Computed values

Compound & Symmetry & System & Method & Calculated energy band gap [eV] \\
\hline
Be4Te3Se & Amm2 & +2% biaxial strain in the (010) plane & SCAN+rVV10 & 1.95 \\